Calculated properties

We ran DFT-r2SCAN on Y4Rh3Pd (P4/mmm) and found that its unscreened plasma energy of the conduction electrons is 4.61 eV, its minimum unscreened ħω_p over polarizations is 4.49 eV, its first (lowest) plasmon energy is 11.26 eV, its localised surface plasmon Q factor (−ε1/ε2) for 633 nm light is 0.56, its total solar absorptance of an opaque surface is 40 % and its daylight transmittance of a 10 nm film is 45 %.

We ran DFT-r2SCAN on IrPdGe2 (P21/m) and found that its unscreened plasma energy of the conduction electrons is 3.83 eV, its minimum unscreened ħω_p over polarizations is 2.82 eV, its first (lowest) plasmon energy is 19.38 eV, its total solar absorptance of an opaque surface is 49 %, its daylight transmittance of a 10 nm film is 26 % and its width of the hyperbolic region is 0.00 eV.

We ran DFT-r2SCAN on Ca4RhAg2 (R-3m) and found that its unscreened plasma energy of the conduction electrons is 3.28 eV, its first (lowest) plasmon energy is 8.08 eV, its localised surface plasmon Q factor (−ε1/ε2) for 633 nm light is 0.81, its total solar absorptance of an opaque surface is 33 %, its daylight transmittance of a 10 nm film is 40 % and its width of the hyperbolic region is 0.00 eV.

When Y6PTe3S2 (C2/m, #12) is calculated with r2SCAN+rVV10, the unscreened plasma energy of the conduction electrons is 3.02 eV, the minimum unscreened ħω_p over polarizations is 1.84 eV, the first (lowest) plasmon energy is 16.61 eV, the total solar absorptance of an opaque surface is 53 %, the daylight transmittance of a 10 nm film is 43 % and the width of the hyperbolic region is 0.76 eV.

We ran DFT-r2SCAN on LaY2In2 (Cmcm) and found that its unscreened plasma energy of the conduction electrons is 2.43 eV, its minimum unscreened ħω_p over polarizations is 1.27 eV, its first (lowest) plasmon energy is 11.82 eV, its localised surface plasmon Q factor (−ε1/ε2) for 633 nm light is 0.22, its total solar absorptance of an opaque surface is 40 % and its daylight transmittance of a 10 nm film is 22 %.

We ran DFT-r2SCAN on YMgPdZn (F-43m, #216) and found that its unscreened plasma energy of the conduction electrons is 5.79 eV, its first (lowest) plasmon energy is 2.49 eV, its width of the transparent region above the plasmon frequency is 0.00 eV, its localised surface plasmon Q factor (−ε1/ε2) for 633 nm light is 1.4, its total solar absorptance of an opaque surface is 32 % and its daylight transmittance of a 10 nm film is 62 %.

When LaCuAl5 (P4/mmm, #123) is calculated with DFT-r2SCAN, the unscreened plasma energy of the conduction electrons is 5.32 eV, the minimum unscreened ħω_p over polarizations is 4.34 eV, the first (lowest) plasmon energy is 14.44 eV, the total solar absorptance of an opaque surface is 35 %, the daylight transmittance of a 10 nm film is 14 % and the width of the hyperbolic region is 0.00 eV.

When HfPd6Sn (P4/mmm, #123) is calculated with DFT-r2SCAN, the unscreened plasma energy of the conduction electrons is 3.21 eV, the minimum unscreened ħω_p over polarizations is 3.02 eV, the total solar absorptance of an opaque surface is 41 %, the daylight transmittance of a 10 nm film is 14 %, the width of the hyperbolic region is 0.00 eV and the average imaginary part of the interband relative permittivity (800–2500 nm) is 30.

We ran DFT-r2SCAN on Mn7GeN2 (P4/mmm, #123) and found that its unscreened plasma energy of the conduction electrons is 3.41 eV, its minimum unscreened ħω_p over polarizations is 3.32 eV, its first (lowest) plasmon energy is 14.98 eV, its total solar absorptance of an opaque surface is 48 %, its daylight transmittance of a 10 nm film is 29 % and its width of the hyperbolic region is 0.00 eV.

We ran DFT-r2SCAN on Sc2Ni3Rh (R-3m) and found that its unscreened plasma energy of the conduction electrons is 3.92 eV, its first (lowest) plasmon energy is 9.70 eV, its localised surface plasmon Q factor (−ε1/ε2) for 633 nm light is 0.33, its total solar absorptance of an opaque surface is 35 %, its daylight transmittance of a 10 nm film is 17 % and its width of the hyperbolic region is 0.00 eV.

We ran DFT-r2SCAN on Cu2Au2Sb (P4/mbm) and found that its unscreened plasma energy of the conduction electrons is 6.08 eV, its minimum unscreened ħω_p over polarizations is 5.41 eV, its first (lowest) plasmon energy is 13.02 eV, its localised surface plasmon Q factor (−ε1/ε2) for 633 nm light is 0.71, its total solar absorptance of an opaque surface is 29 % and its daylight transmittance of a 10 nm film is 21 %.

We ran DFT-r2SCAN on Sr2ScPt4Zn3 (P-4m2, #115) and found that its unscreened plasma energy of the conduction electrons is 3.68 eV, its minimum unscreened ħω_p over polarizations is 3.51 eV, its first (lowest) plasmon energy is 11.18 eV, its localised surface plasmon Q factor (−ε1/ε2) for 633 nm light is 0.37, its total solar absorptance of an opaque surface is 42 % and its daylight transmittance of a 10 nm film is 34 %.

When La3RhIn3Pb2 (P-62m, #189) is calculated with DFT-r2SCAN, the unscreened plasma energy of the conduction electrons is 2.51 eV, the minimum unscreened ħω_p over polarizations is 2.22 eV, the first (lowest) plasmon energy is 11.71 eV, the total solar absorptance of an opaque surface is 47 %, the daylight transmittance of a 10 nm film is 23 % and the width of the hyperbolic region is 0.00 eV.

When ScPtAuIn (F-43m, #216) is calculated with DFT-r2SCAN, the unscreened plasma energy of the conduction electrons is 6.39 eV, the first (lowest) plasmon energy is 12.10 eV, the localised surface plasmon Q factor (−ε1/ε2) for 633 nm light is 1.3, the total solar absorptance of an opaque surface is 32 %, the daylight transmittance of a 10 nm film is 50 % and the average imaginary part of the interband relative permittivity (800–2500 nm) is 37.

We ran DFT-r2SCAN on Ca4PdPt (P4/mmm, #123) and found that its unscreened plasma energy of the conduction electrons is 2.73 eV, its minimum unscreened ħω_p over polarizations is 2.61 eV, its first (lowest) plasmon energy is 4.67 eV, its width of the transparent region above the plasmon frequency is 0.00 eV, its localised surface plasmon Q factor (−ε1/ε2) for 633 nm light is 0.77 and its total solar absorptance of an opaque surface is 40 %.

When Y6Rh5Zn (Immm) is calculated with DFT-r2SCAN, the unscreened plasma energy of the conduction electrons is 4.41 eV, the minimum unscreened ħω_p over polarizations is 4.32 eV, the first (lowest) plasmon energy is 11.37 eV, the localised surface plasmon Q factor (−ε1/ε2) for 633 nm light is 0.60, the total solar absorptance of an opaque surface is 39 % and the daylight transmittance of a 10 nm film is 46 %.

We ran DFT-r2SCAN on CaMgNi2Ge2 (P-3m1, #164) and found that its unscreened plasma energy of the conduction electrons is 4.98 eV, its minimum unscreened ħω_p over polarizations is 2.45 eV, its first (lowest) plasmon energy is 15.41 eV, its localised surface plasmon Q factor (−ε1/ε2) for 633 nm light is 0.43, its total solar absorptance of an opaque surface is 43 % and its daylight transmittance of a 10 nm film is 44 %.

When Sr4MgIn (P4/mmm, #123) is calculated with DFT-r2SCAN, the unscreened plasma energy of the conduction electrons is 3.02 eV, the minimum unscreened ħω_p over polarizations is 1.95 eV, the first (lowest) plasmon energy is 8.92 eV, the localised surface plasmon Q factor (−ε1/ε2) for 633 nm light is 1.2, the total solar absorptance of an opaque surface is 36 % and the daylight transmittance of a 10 nm film is 58 %.

We ran DFT-r2SCAN on Sr3Mg4Au4 (Immm, #71) and found that its unscreened plasma energy of the conduction electrons is 3.55 eV, its minimum unscreened ħω_p over polarizations is 3.14 eV, its first (lowest) plasmon energy is 8.77 eV, its localised surface plasmon Q factor (−ε1/ε2) for 633 nm light is 1.2, its total solar absorptance of an opaque surface is 29 % and its daylight transmittance of a 10 nm film is 40 %.

When Y3Rh9B2As (P-3m1) is calculated with DFT-r2SCAN, the unscreened plasma energy of the conduction electrons is 2.41 eV, the minimum unscreened ħω_p over polarizations is 2.30 eV, the first (lowest) plasmon energy is 13.00 eV, the total solar absorptance of an opaque surface is 45 %, the daylight transmittance of a 10 nm film is 19 % and the width of the hyperbolic region is 0.00 eV.

When YMg2Si2 (I4/mmm, #139) is calculated with DFT-r2SCAN, the unscreened plasma energy of the conduction electrons is 5.01 eV, the minimum unscreened ħω_p over polarizations is 4.30 eV, the first (lowest) plasmon energy is 14.31 eV, the total solar absorptance of an opaque surface is 43 %, the daylight transmittance of a 10 nm film is 29 % and the width of the hyperbolic region is 0.00 eV.

We ran DFT-r2SCAN on Nb2C (Pbcn, #60) and found that its unscreened plasma energy of the conduction electrons is 2.71 eV, its minimum unscreened ħω_p over polarizations is 2.41 eV, its first (lowest) plasmon energy is 22.00 eV, its total solar absorptance of an opaque surface is 44 %, its daylight transmittance of a 10 nm film is 21 % and its width of the hyperbolic region is 0.00 eV.

We ran DFT-r2SCAN on YScRuPt (F-43m, #216) and found that its unscreened plasma energy of the conduction electrons is 4.44 eV, its first (lowest) plasmon energy is 12.39 eV, its localised surface plasmon Q factor (−ε1/ε2) for 633 nm light is 0.55, its total solar absorptance of an opaque surface is 39 %, its daylight transmittance of a 10 nm film is 42 % and its average imaginary part of the interband relative permittivity (800–2500 nm) is 47.

When SrAg2Al (P63/mmc, #194) is calculated with DFT-r2SCAN, the unscreened plasma energy of the conduction electrons is 6.03 eV, the minimum unscreened ħω_p over polarizations is 3.15 eV, the first (lowest) plasmon energy is 3.22 eV, the width of the transparent region above the plasmon frequency is 0.00 eV, the localised surface plasmon Q factor (−ε1/ε2) for 633 nm light is 0.74 and the total solar absorptance of an opaque surface is 31 %.